At the rev-vdW-DF2 level, the reaction Hf(NH2)CpCl* → Hf(NH2)Cl* + (Cp)* on Hf/N-terminated HfN(100) (remark: a much lower path may exist) shows a Hf-C distance in the transition state (breaking bond) of 2.65 Å, a magnitude of the transition state's imaginary frequency (rigid slab) of 46 cm-1, a net Bader charge on the adsorbate in the transition state of -0.68 e and a zero-point correction to the forward barrier of -0.06 eV.